{"formula": "Al7Ir4PbTa4", "sg": "C2/m, #12", "case": "far pair", "xc": "r2SCAN+SOC", "density of electronic states g(E) within roughly 0.4 eV on either side of the Fermi level [states/eV per atom]": 0.324}
{"formula": "Rh3Sn7", "sg": "Im-3m, #229", "xc": "r²SCAN", "density of electronic states g(E) within roughly 0.4 eV on either side of the Fermi level [states/eV per atom]": 0.356}
{"formula": "AgBaGe2Mg", "sg": "I-4m2, #119", "xc": "PBEsol", "density of electronic states g(E) within roughly 0.4 eV on either side of the Fermi level [states/eV per atom]": 0.281}
{"formula": "Ta3Nb5", "sg": "P4/mmm", "case": "neutral Nb vacancy (site 3 of 3), 32-atom cell", "xc": "r2SCAN+SOC", "density of electronic states g(E) within roughly 0.4 eV on either side of the Fermi level [states/eV per atom]": 1.306}
{"formula": "alpha-C2SiTi3", "xc": "AM05", "density of electronic states g(E) within roughly 0.4 eV on either side of the Fermi level [states/eV per atom]": 0.303}
{"formula": "Ni2RhTa", "sg": "Amm2, #38", "case": "neutral C interstitial, 32-atom cell", "xc": "r2SCAN+rVV10", "density of electronic states g(E) within roughly 0.4 eV on either side of the Fermi level [states/eV per atom]": 0.487}
{"formula": "Ba5LiNb4O15", "sg": "R-3m, #166", "case": "neutral vacancy on the O sublattice (site 2 of 3), 25-atom cell", "xc": "r2SCAN+rVV10", "density of electronic states g(E) within roughly 0.4 eV on either side of the Fermi level [states/eV per atom]": 0.205}
{"formula": "C6MoSi2Ta3", "sg": "P3m1, #156", "xc": "r2SCAN+SOC", "density of electronic states g(E) within roughly 0.4 eV on either side of the Fermi level [states/eV per atom]": 0.365}
{"formula": "NOY2", "sg": "R-3m, #166", "xc": "r2SCAN+D3(BJ)-ATM", "density of electronic states g(E) within roughly 0.4 eV on either side of the Fermi level [states/eV per atom]": 0.241}
{"formula": "Sb4Zr5", "sg": "P63/mcm, #193", "case": "P-for-Sb substitution (8-fold site), 1 in 16", "xc": "vdW-DF2", "density of electronic states g(E) within roughly 0.4 eV on either side of the Fermi level [states/eV per atom]": 0.593}
{"formula": "Ca2Pt7GaP3", "sg": "F222", "case": "S substituting for P (4-fold site), 1 in 12", "xc": "PBEsol", "remark": "doubtful: it relaxed to a cell whose proportions differ from the given one's by over 8%", "density of electronic states g(E) within roughly 0.4 eV on either side of the Fermi level [states/eV per atom]": 0.324}
{"formula": "Nb2RuIr9", "sg": "P4/mmm", "case": "neutral Ru-on-Nb antisite, 48-atom cell", "xc": "SG4", "density of electronic states g(E) within roughly 0.4 eV on either side of the Fermi level [states/eV per atom]": 0.783}
{"formula": "CaMgY2", "sg": "P4mm, #99", "xc": "HSE06", "density of electronic states g(E) within roughly 0.4 eV on either side of the Fermi level [states/eV per atom]": 1.133}
{"formula": "AgIr3La2Sb4", "sg": "P-4m2, #115", "case": "Pt-for-Ir substitution (4-fold site), 1 in 12", "xc": "HSE12", "density of electronic states g(E) within roughly 0.4 eV on either side of the Fermi level [states/eV per atom]": 0.306}
{"formula": "Mo3VS5Se3", "sg": "Pm", "case": "neutral Mo vacancy (site 1 of 3), 24-atom cell", "xc": "TM", "density of electronic states g(E) within roughly 0.4 eV on either side of the Fermi level [states/eV per atom]": 0.451}
{"formula": "Co13Pd", "sg": "Cm, #8", "xc": "r²SCAN", "density of electronic states g(E) within roughly 0.4 eV on either side of the Fermi level [states/eV per atom]": 0.832, "electron spin polarization in an energy window around EF [%]": -68.73, "maximum local spin moment [Bohr magnetons]": 1.969}